Q: What does PBEsol on HSE06 geometries give for an As dangling bond (backed by three Ga) (charge 0; spin moment 1 μB; 1.1 Å into the GaAs from the interface; nearest its centre are As at 0.0 Å, Ga at 2.4 Å and Ga at 2.5 Å) in a stack of HfO$_{2}$ film on the GaAs(110) substrate (remark: atoms' shifts narrowly missed their lab check; one small model of the interface)?
A: The defect-induced initial-state Hf 4f core-level shift for one atom 4.4 Å from the defect center is -0.03 eV and the defect-induced initial-state O 1s core-level shift for one atom 4.5 Å from the defect center is -0.05 eV.

Task: estimate the PBEsol on HSE06 geometries result for an O vacancy with added Cl (charge +1; 0.1 Å into the amorphous SiO2 from the interface; nearest its centre are Cl at 0.0 Å, Hf at 2.5 Å and Zr at 2.5 Å) in a stack of orthorhombic Hf$_{0.5}$Zr$_{0.5}$O$_{2}$(100) film on an amorphous SiO$_{2}$ substrate (remark: atoms' shifts narrowly missed their lab check; one small model of the interface; the alloy is an ordered stand-in).
Answer: defect-induced initial-state Hf 4f core-level shift for one atom 2.5 Å from the defect center 0.04 eV, defect-induced initial-state Zr 3d core-level shift for one atom 2.5 Å from the defect center 0.09 eV, defect-induced initial-state O 1s core-level shift for one atom 2.6 Å from the defect center 0.16 eV, defect-induced initial-state O 1s core-level shift for one atom 2.7 Å from the defect center 0.16 eV, defect-induced initial-state O 1s core-level shift for one atom 2.8 Å from the defect center -0.13 eV and defect-induced initial-state Si 2p core-level shift for one atom 2.9 Å from the defect center 0.45 eV